DFT results

GaPdCoTi (I-4m2), neutral antisite Co on the Pd sublattice, periodic cell with 32 atoms | DFT-LDA (remark: doubtful: the average over energy may be far from the value at the Fermi level itself, and can even change the other way) | density of states within about 0.4 eV of the Fermi level: 0.567 states/eV per atom
Nb2Ta2AsP7 (P1) | r²SCAN | elastic Debye temperature: 519.7 K
CaSr2BN3(110) (P4/mmm), film thickness 5.2 Å | HISS | electron affinity: 1.33 eV
CdSbO2Cl(010) (P21/m), film thickness 8.0 Å | vdW-DF3-opt1 | theoretical smallest direct gap: 2.360 eV
In2ScRbCl6 (R3), neutral In vacancy (site 2 of 2), 30-atom cell, μ_i = μ_i(pure element) | N12 (remark: doubtful: it includes the strain energy of another functional's geometry) | formation energy: 0.70 eV
NbTa2VC4(11-20) (R3m), film thickness 6.2 Å | HISS | density of states within about 0.2 eV of the Fermi level: 0.306 states/eV per atom
cubic perovskite potassium vanadium trifluoride, substitutional Rb on the K site, substituted fraction x = 1/8 | r²SCAN (remark: not the ground state) | net spin moment of the cell: 24 μB | largest spin moment on one atom: 2.416 μB
TaNbMoP3 (Amm2), neutral Ta-on-Mo antisite, 30-atom cell, from the pure elements | r2SCAN+SOC (remark: doubtful: it includes the strain energy of another functional's geometry) | formation energy: -0.55 eV
Pd2LaMg (R-3m) | HSE | theoretical band gap: 0.00 eV
Pt5Pd3 (P4/mmm) | GGA-PBEsol | density of states within about 0.4 eV of the Fermi level: 1.542 states/eV per atom
Ag2BrCl3 (Pm), ultrathin sheet, number of layers: 5 | v2-sregTM (remark: doubtful) | work function: 6.89 eV
TiSnS4 (Pnc2) | GAM | density of states within about 0.4 eV of the Fermi level: 0.194 states/eV per atom
Sn2ZnTm(101) (P4/nmm), film thickness 4.0 Å | GGA-PBEsol | mean distance to the nearest neighbour: 2.830 Å | distance between the film's outermost nuclei: 2.708 Å | shortest distance between two atoms: 2.730 Å
Ga2PtMg6(10-10) (P-62m), film thickness 6.7 Å | GGA-PBEsol (remark: doubtful) | density of states within about 0.2 eV of the Fermi level: 0.554 states/eV per atom
Zr4NiBi2 (I4/mcm), (101) surface, 11.5 Å film | DFT-LDA | density of states within about 0.2 eV of the Fermi level: 1.041 states/eV per atom
Ga3CuAu4La2 (P-4m2), substitutional Cd on the Au site (site 2 of 3), substituted fraction x = 1/16 | SevenNet-l3i5 (machine-learned potential) | substitution energy: 0.65 eV